Calculated properties

According to DFT (r2SCAN), BaRh3Ge2 in P6/mmm has a formation energy from the elements of -0.71 eV/atom.
According to r2SCAN+rVV10, CsRb3Mg2I8 in Pm has a formation energy from the elements of -1.51 eV/atom.
According to DFT (r2SCAN), Be3Ta2N4 in P-6m2 has a formation energy from the elements of -1.24 eV/atom.
At the DFT (r2SCAN) level, Li6Pr3Bi3Te4O24 in I4132 shows a formation energy from the elements of -2.01 eV/atom.
At the revTPSS level, Mo2CuAl5 in P-4m2 shows a formation energy from the elements of -0.31 eV/atom.
According to DFT (r2SCAN), Zn2PtO4 in P2/c has a formation energy from the elements of -1.23 eV/atom.
According to DFT (r2SCAN), Ti3P2Se in P63/mmc has a formation energy from the elements of -1.26 eV/atom.
According to HSEsol, RbNaAl2Te4 in P4/mcc has a formation energy from the elements of -0.86 eV/atom.